Relaxed structures from a DFT study of interstitial Ni in BiSbTe3 (P2/m)

They can include metastable forms and reference structures, such as a clean host or a free molecule. Learned potentials proposed many of the starting structures, and made any amorphous part.

A periodic cell (Bi10NiSb10Te30, charge +4, net moment 2 μB), relaxed in DD-RSH-CAM:
51
Lattice="-7.5259 8.6777 0.0044 5.0161 4.3389 10.3884 2.5098 8.6777 -10.3928" pbc="T T T"
Te 2.451 8.699 -10.352
Sb 1.24 10.896 -8.258
Bi -2.542 13.082 -8.315
Te 0.062 8.696 -6.666
Te 3.688 10.852 -6.563
Te 0.055 13.036 -6.619
Te -3.856 15.201 -6.596
Te -1.128 6.551 -3.756
Te -1.2 10.829 -3.826
Te -1.204 15.185 -3.774
Te 2.443 8.694 -3.693
Te 2.361 13.004 -3.671
Te -5.161 13.065 -3.658
Bi -2.512 12.961 -2.157
Bi 4.989 13.022 -2.09
Bi -2.464 17.373 -2.086
Bi -2.509 8.732 -2.001
Sb 1.254 10.796 -2.027
Sb 1.134 15.02 -1.854
Sb 1.386 6.557 -1.837
Sb -6.421 11.046 -1.838
Te -0.008 4.373 -0.018
Te -3.795 6.547 0.027
Te -0.047 8.667 0.027
Te -3.856 10.872 -0.026
Te 3.741 10.859 -0.006
Te -0.018 13.036 -0.038
Te -3.731 15.139 -0.022
Te 3.773 15.254 -0.021
Te -0.03 17.36 0.049
Bi 2.557 8.586 1.928
Bi 2.551 13.149 1.932
Bi -5.134 8.689 2.036
Sb -1.475 10.851 2.007
Sb 6.254 10.887 2.032
Bi 2.444 4.37 2.128
Sb -1.296 6.616 2.136
Sb -1.18 15.256 2.136
Te 1.144 10.868 3.373
Te 5.088 8.671 3.733
Te 1.185 6.545 3.801
Te -2.488 8.702 3.76
Te -2.455 13.009 3.756
Te 1.227 15.189 3.812
Ni 1.284 10.909 5.966
Te 3.767 6.563 6.633
Te -3.703 10.89 6.619
Te -0.141 8.774 6.712
Te -0.162 13.007 6.699
Bi 2.466 8.685 8.349
Sb -1.32 10.887 8.499

A periodic cell (Bi10NiSb10Te30, charge +2), relaxed in DD-RSH-CAM:
51
Lattice="-7.5259 8.6777 0.0044 5.0161 4.3389 10.3884 2.5098 8.6777 -10.3928" pbc="T T T"
Sb 1.268 10.837 -8.423
Bi -2.5 13.092 -8.353
Te 0.12 8.653 -6.705
Te 0.091 12.909 -6.651
Te 3.659 10.888 -6.592
Te -3.913 15.125 -6.577
Te -1.18 6.425 -3.885
Te -1.163 10.873 -3.856
Te -1.223 15.171 -3.771
Te 2.438 8.668 -3.703
Te -5.076 12.923 -3.733
Te 2.448 13.06 -3.742
Bi -2.469 8.63 -2.293
Sb 1.299 6.413 -2.067
Bi -2.502 12.949 -2.069
Sb 1.269 15.203 -2.105
Sb -6.307 10.781 -2.013
Sb 1.26 10.807 -2.047
Bi 4.994 13 -2.037
Bi -2.486 17.315 -2.026
Te 0.109 8.611 -0.167
Te 0.039 4.297 -0.031
Te -3.619 6.691 0.047
Te -3.793 10.805 -0.032
Te 3.747 10.841 -0.023
Te 7.501 12.995 -0.019
Te -3.777 15.151 -0.022
Te 3.757 15.219 -0.007
Te 0.013 17.343 0.021
Te -0.007 12.965 0.051
Ni -2.215 8.952 1.058
Bi 2.518 4.296 2.012
Bi 2.502 8.636 1.985
Sb 6.25 10.831 1.956
Bi 2.607 13.09 2.004
Sb -1.2 15.293 1.966
Sb -1.021 11.166 2.07
Sb -1.173 6.35 2.17
Bi -5.214 8.642 2.183
Te -2.514 8.518 3.684
Te 5.099 8.657 3.663
Te -2.406 13.043 3.7
Te 1.26 15.244 3.705
Te 1.296 6.47 3.796
Te 1.29 10.869 3.764
Te 3.81 6.504 6.625
Te -0.132 12.983 6.624
Te -0.097 8.667 6.703
Te -3.694 10.835 6.662
Bi 2.58 8.69 8.34
Sb -1.282 10.882 8.368

A periodic cell (Bi10NiSb10Te30, charge +2, net moment 2 μB), relaxed in DD-RSH-CAM:
51
Lattice="-7.5259 8.6777 0.0044 5.0161 4.3389 10.3884 2.5098 8.6777 -10.3928" pbc="T T T"
Sb 1.27 10.824 -8.424
Bi -2.506 13.072 -8.355
Te 0.129 8.656 -6.703
Te 3.673 10.868 -6.598
Te 0.094 12.897 -6.647
Te -3.913 15.121 -6.581
Te -1.181 6.416 -3.884
Te -1.171 10.857 -3.854
Te -1.218 15.173 -3.773
Te 2.434 8.671 -3.705
Te -5.075 12.934 -3.73
Te 2.441 13.065 -3.744
Bi -2.485 8.612 -2.307
Sb 1.298 6.409 -2.064
Sb 1.256 10.817 -2.051
Bi -2.483 12.956 -2.065
Sb 1.282 15.223 -2.118
Sb -6.316 10.786 -2.023
Bi 4.993 12.996 -2.04
Bi -2.5 17.318 -2.026
Te 0.104 8.621 -0.167
Te 0.046 4.288 -0.032
Te -3.679 6.614 0.016
Te -3.817 10.828 -0.047
Te 3.743 10.839 -0.019
Te 0.018 13.011 0.038
Te 7.505 12.992 -0.015
Te -3.774 15.149 -0.015
Te 3.77 15.216 -0.006
Te 0.014 17.357 0.016
Ni -2.255 8.934 1.046
Sb 6.251 10.831 1.95
Bi 2.535 4.302 2.035
Bi 2.502 8.649 1.999
Bi 2.62 13.096 2.013
Sb -1.195 15.305 1.965
Sb -0.977 11.24 2.092
Sb -1.178 6.303 2.18
Bi -5.224 8.627 2.169
Te -2.5 8.484 3.73
Te 5.099 8.664 3.667
Te -2.379 13.096 3.718
Te 1.249 15.227 3.722
Te 1.286 6.467 3.803
Te 1.329 10.901 3.785
Te 3.799 6.504 6.616
Te -0.14 12.974 6.611
Te -0.091 8.686 6.676
Te -3.712 10.833 6.65
Bi 2.569 8.686 8.348
Sb -1.283 10.864 8.363

A periodic cell (Bi10NiSb10Te30, charge +3, net moment 3 μB), relaxed in DD-RSH-CAM:
51
Lattice="-7.5259 8.6777 0.0044 5.0161 4.3389 10.3884 2.5098 8.6777 -10.3928" pbc="T T T"
Te 2.452 8.711 -10.355
Sb 1.244 10.896 -8.286
Bi -2.534 13.086 -8.324
Te 0.067 8.7 -6.683
Te 3.684 10.859 -6.578
Te 0.061 13.041 -6.637
Te -3.847 15.208 -6.601
Te -1.204 10.817 -3.807
Te -1.209 15.18 -3.764
Te -1.138 6.535 -3.731
Te 2.439 8.692 -3.681
Te 2.358 13.013 -3.667
Te -5.166 13.07 -3.651
Bi -2.521 12.955 -2.149
Bi 4.979 13.02 -2.078
Bi -2.467 17.37 -2.069
Bi -2.513 8.725 -1.988
Sb 1.247 10.804 -2.013
Sb 1.395 6.569 -1.828
Sb -6.428 11.048 -1.833
Sb 1.121 15.019 -1.849
Te -0.009 4.379 -0.017
Te -3.793 6.546 0.032
Te -0.04 8.68 0.018
Te -3.853 10.876 -0.022
Te 3.744 10.861 -0.002
Te -0.019 13.026 -0.041
Te -3.728 15.137 -0.018
Te 3.762 15.25 -0.02
Te -0.029 17.353 0.049
Bi 2.558 8.589 1.925
Bi 2.56 13.151 1.93
Bi -5.137 8.691 2.028
Sb -1.474 10.846 1.993
Sb 6.257 10.886 2.024
Bi 2.45 4.37 2.119
Sb -1.29 6.606 2.123
Sb -1.173 15.253 2.122
Te 1.15 10.873 3.37
Te -2.483 8.703 3.741
Te 5.092 8.673 3.713
Te -2.457 13.002 3.743
Te 1.194 6.549 3.791
Te 1.232 15.198 3.801
Ni 1.283 10.907 5.961
Te -3.711 10.879 6.639
Te 3.766 6.557 6.65
Te -0.139 8.776 6.725
Te -0.162 13.002 6.709
Bi 2.465 8.685 8.365
Sb -1.323 10.888 8.503

A periodic cell (Bi10NiSb10Te30, charge +1, net moment 1 μB), relaxed in HSE06:
51
Lattice="-7.5259 8.6777 0.0044 5.0161 4.3389 10.3884 2.5098 8.6777 -10.3928" pbc="T T T"
Bi -2.503 13.033 -8.37
Sb 1.233 10.835 -8.293
Te 0.098 8.711 -6.707
Te 3.726 10.874 -6.65
Te 0.079 13.005 -6.682
Te -3.831 15.201 -6.674
Te -1.278 10.871 -3.753
Te -1.177 15.149 -3.756
Te -1.282 6.479 -3.725
Te 2.479 8.842 -3.684
Te -5.131 12.985 -3.674
Te 2.415 13.115 -3.693
Sb 1.213 10.891 -2.099
Bi -2.417 17.367 -2.112
Sb 1.037 6.19 -2.046
Bi -2.507 8.704 -1.977
Sb -6.329 10.729 -1.954
Bi -2.526 13.029 -2.008
Bi 4.997 12.961 -2.029
Sb 1.234 15.172 -1.988
Ni 2.247 8.398 -1.065
Te -0.002 0.021 -0.016
Te 0.002 4.382 -0.048
Te -3.744 6.517 0.027
Te 3.803 6.557 0.043
Te 3.68 10.751 -0.027
Te -3.754 10.877 0.028
Te 3.76 15.181 0.009
Te 0.01 17.397 0.041
Te -0.059 8.756 0.104
Te -0.042 13.089 0.069
Bi 2.497 4.407 2.046
Sb -1.254 6.547 2.032
Bi -5.038 8.713 2.023
Sb 6.291 10.81 2.015
Sb -1.274 10.926 2.036
Bi 2.447 13.029 2.046
Sb -1.228 15.226 1.984
Bi 2.482 8.722 2.19
Te -2.428 8.69 3.678
Te 5.138 8.739 3.729
Te -2.443 13.092 3.694
Te 1.21 15.2 3.741
Te 1.178 6.506 3.802
Te 1.184 10.927 3.82
Te -3.634 10.893 6.645
Te 3.776 6.468 6.699
Te -0.124 8.694 6.733
Te -0.091 13.027 6.752
Bi 2.411 8.607 8.393
Sb -1.262 10.846 8.444

A periodic cell (Bi10NiSb10Te30, charge +2, atomic moments summing to 1.7 μB), relaxed in r2SCAN+rVV10:
51
Lattice="-7.5259 8.6777 0.0044 5.0161 4.3389 10.3884 2.5098 8.6777 -10.3928" pbc="T T T"
Sb 1.351 10.909 -8.364
Bi -2.496 12.998 -8.366
Te 0.153 8.544 -6.682
Te 0.1 13.005 -6.696
Te 3.744 10.885 -6.599
Te -3.889 15.201 -6.627
Ni 1.271 6.532 -5.179
Te -1.173 15.198 -3.784
Te -1.119 6.517 -3.742
Te 2.369 8.591 -3.664
Te -1.246 10.889 -3.749
Te 2.405 13.009 -3.703
Te -5.161 13.184 -3.677
Bi 5.009 12.966 -2.075
Bi -2.456 17.32 -2.054
Bi -2.514 8.716 -2.017
Sb -6.358 10.805 -2.005
Sb 1.156 10.868 -2.007
Bi -2.513 13.091 -2.045
Sb 1.292 15.189 -2.032
Sb 1.253 6.539 -1.78
Te -7.505 8.728 -0.05
Te -3.758 6.522 0.011
Te 3.774 6.536 0.035
Te 3.762 10.843 -0.018
Te -3.76 10.861 0.008
Te 0.006 13.026 0.002
Te 3.772 15.196 0.006
Te 0.016 17.342 -0.038
Te -0.015 4.309 0.077
Te -0.013 8.725 0.06
Sb 6.284 10.846 1.803
Sb -1.273 6.542 2.036
Bi -5.038 8.742 2.035
Sb -1.281 10.873 2.05
Bi 2.523 4.409 2.086
Bi 2.456 8.728 2.062
Bi 2.52 12.964 2.061
Sb -1.16 15.21 2.067
Te -2.448 8.682 3.717
Te 5.162 8.783 3.688
Te -2.401 13.052 3.734
Te 1.206 6.541 3.792
Te 1.179 10.857 3.803
Te 1.256 15.173 3.776
Te 3.789 6.494 6.62
Te -3.714 10.83 6.62
Te -0.05 8.7 6.696
Te -0.094 13.051 6.713
Bi 2.54 8.639 8.378
Sb -1.233 10.829 8.378
